Simulation summary

Compound; Space group; Case; Theory; Remark; Formation energy [eV]
Al6AsN3P2; Pm; point defect V_Al[0] (site 6 of 6), 24-atom cell, μ_i = μ_i(pure element); r2SCAN+rVV10; -; 3.11
Mo3N6TiZr2; P312; point defect Ti_Mo[0] (site 1 of 3), 36-atom cell, μ_i = μ_i(pure element); HSE; doubtful: it includes the strain energy of another functional's geometry; -2.61
Al2BiFeO6; R3; point defect V_Al[0] (site 2 of 2), 40-atom cell, μ_i = μ_i(pure element); r²SCAN; "not the ground state; doubtful"; 9.71
Cd3Ga2GeO8; Cm; point defect Ga_Cd[0] (site 1 of 3), 28-atom cell, μ_i = μ_i(pure element); r2SCAN+rVV10; -; -1.70
Cd5S5TeZn; Cm; point defect V_S[0] (site 3 of 5), 36-atom cell, μ_i = μ_i(pure element); PET-OMat-S (machine-learned potential); -; 2.82
Hf5IrGa2; Fmmm; neutral Hf vacancy (4-fold site), 32-atom cell, from the pure elements; GGA-PBEsol; -; 2.05
Ba8Pt5; Amm2; point defect V_Ba[0] (4-fold site), Pt-rich limit, 26-atom supercell; r2SCAN+SOC; doubtful: it includes the strain energy of another functional's geometry; 0.42
Ag3Mg3Sn; P6_3/m; point defect V_Mg[0], 28-atom cell, μ_i = μ_i(pure element); MS1; doubtful: it includes the strain energy of another functional's geometry; 0.96